DFT results

orthorhombic Be3WN4 in Pmn2_1, no. 31, temperature: 300
functional: Boltzmann equation in PET-MAD, on a structure that the potential relaxed and DFT didn't
share of the lattice thermal conductivity that is tunnelling between modes at 300 K by the Boltzmann equation in a learned potential: 0.70 %
share of the heat-carrying phonons' scattering that is by four-phonon collisions at 300 K by the Boltzmann equation in a learned potential: 2.5 %
free path beyond which half of the heat is carried at 300 K by the Boltzmann equation in a learned potential: 127.5 nm
lattice thermal conductivity along a at 300 K by the Boltzmann equation in a learned potential: 38.61 W/(m K)
lattice thermal conductivity along b at 300 K by the Boltzmann equation in a learned potential: 30.96 W/(m K)
lattice thermal conductivity along c at 300 K by the Boltzmann equation in a learned potential: 33.48 W/(m K)

K3NaCa2Si2S8 in P2, temperature: 300
functional: Boltzmann equation in PET-MAD, on a structure that the potential relaxed and DFT didn't
share of the lattice thermal conductivity that is tunnelling between modes at 300 K by the Boltzmann equation in a learned potential: 30.96 %
share of the heat-carrying phonons' scattering that is by four-phonon collisions at 300 K by the Boltzmann equation in a learned potential: 18.3 %
free path beyond which half of the heat is carried at 300 K by the Boltzmann equation in a learned potential: 6.6 nm
lattice thermal conductivity along a at 300 K by the Boltzmann equation in a learned potential: 1.21 W/(m K)
lattice thermal conductivity along b at 300 K by the Boltzmann equation in a learned potential: 0.50 W/(m K)
lattice thermal conductivity along c at 300 K by the Boltzmann equation in a learned potential: 0.98 W/(m K)

NiAs2 in Pa-3, temperature: 300
functional: Boltzmann equation in PET-MAD, on a structure that the potential relaxed and DFT didn't
share of the lattice thermal conductivity that is tunnelling between modes at 300 K by the Boltzmann equation in a learned potential: 0.90 %
share of the heat-carrying phonons' scattering that is by four-phonon collisions at 300 K by the Boltzmann equation in a learned potential: 5.6 %
free path beyond which half of the heat is carried at 300 K by the Boltzmann equation in a learned potential: 105.1 nm
lattice thermal conductivity along a at 300 K by the Boltzmann equation in a learned potential: 27.70 W/(m K)
lattice thermal conductivity along b at 300 K by the Boltzmann equation in a learned potential: 27.70 W/(m K)
lattice thermal conductivity along c at 300 K by the Boltzmann equation in a learned potential: 27.70 W/(m K)

trigonal Li5BaYCdBi2Sb2 in P3m1, no. 156, temperature: 300
functional: Boltzmann equation in PET-MAD, on a structure that the potential relaxed and DFT didn't
share of the lattice thermal conductivity that is tunnelling between modes at 300 K by the Boltzmann equation in a learned potential: 17.22 %
share of the heat-carrying phonons' scattering that is by four-phonon collisions at 300 K by the Boltzmann equation in a learned potential: 13.3 %
free path beyond which half of the heat is carried at 300 K by the Boltzmann equation in a learned potential: 15.5 nm
lattice thermal conductivity along a at 300 K by the Boltzmann equation in a learned potential: 0.99 W/(m K)
lattice thermal conductivity along b at 300 K by the Boltzmann equation in a learned potential: 0.99 W/(m K)
lattice thermal conductivity along c at 300 K by the Boltzmann equation in a learned potential: 0.63 W/(m K)

PtGe2O5 in Pnma, temperature: 300
functional: Boltzmann equation in PET-MAD, on a structure that the potential relaxed and DFT didn't
share of the lattice thermal conductivity that is tunnelling between modes at 300 K by the Boltzmann equation in a learned potential: 4.70 %
share of the heat-carrying phonons' scattering that is by four-phonon collisions at 300 K by the Boltzmann equation in a learned potential: 27.7 %
free path beyond which half of the heat is carried at 300 K by the Boltzmann equation in a learned potential: 12.7 nm
lattice thermal conductivity along a at 300 K by the Boltzmann equation in a learned potential: 1.59 W/(m K)
lattice thermal conductivity along b at 300 K by the Boltzmann equation in a learned potential: 10.88 W/(m K)
lattice thermal conductivity along c at 300 K by the Boltzmann equation in a learned potential: 3.37 W/(m K)

cubic magnesium sulphide (MgS) in Fm-3m, no. 225, temperature: 300, grain: 20
functional: Boltzmann equation in PET-MAD, on a structure that the potential relaxed and DFT didn't
share of the lattice thermal conductivity that is tunnelling between modes at 300 K by the Boltzmann equation in a learned potential: 1.01 %
share of the heat-carrying phonons' scattering that is by four-phonon collisions at 300 K by the Boltzmann equation in a learned potential: 20.4 %
free path beyond which half of the heat is carried at 300 K by the Boltzmann equation in a learned potential: 19.2 nm
lattice thermal conductivity along a at 300 K by the Boltzmann equation in a learned potential: 17.76 W/(m K)
lattice thermal conductivity along b at 300 K by the Boltzmann equation in a learned potential: 17.76 W/(m K)
lattice thermal conductivity along c at 300 K by the Boltzmann equation in a learned potential: 17.76 W/(m K)

monoclinic PbAl2Si2O8 in C2/c, no. 15, temperature: 300
functional: Boltzmann equation in PET-MAD, on a structure that the potential relaxed and DFT didn't
share of the lattice thermal conductivity that is tunnelling between modes at 300 K by the Boltzmann equation in a learned potential: 55.56 %
share of the heat-carrying phonons' scattering that is by four-phonon collisions at 300 K by the Boltzmann equation in a learned potential: 13.4 %
free path beyond which half of the heat is carried at 300 K by the Boltzmann equation in a learned potential: 1.2 nm
lattice thermal conductivity along a at 300 K by the Boltzmann equation in a learned potential: 1.23 W/(m K)
lattice thermal conductivity along b at 300 K by the Boltzmann equation in a learned potential: 1.10 W/(m K)
lattice thermal conductivity along c at 300 K by the Boltzmann equation in a learned potential: 1.51 W/(m K)

rhombohedral Mg2ZnTeO6 in R3, no. 146, temperature: 300
functional: Boltzmann equation in PET-MAD, on a structure that the potential relaxed and DFT didn't
share of the lattice thermal conductivity that is tunnelling between modes at 300 K by the Boltzmann equation in a learned potential: 5.09 %
share of the heat-carrying phonons' scattering that is by four-phonon collisions at 300 K by the Boltzmann equation in a learned potential: 7.8 %
free path beyond which half of the heat is carried at 300 K by the Boltzmann equation in a learned potential: 39.1 nm
lattice thermal conductivity along a at 300 K by the Boltzmann equation in a learned potential: 6.07 W/(m K)
lattice thermal conductivity along b at 300 K by the Boltzmann equation in a learned potential: 6.07 W/(m K)
lattice thermal conductivity along c at 300 K by the Boltzmann equation in a learned potential: 7.05 W/(m K)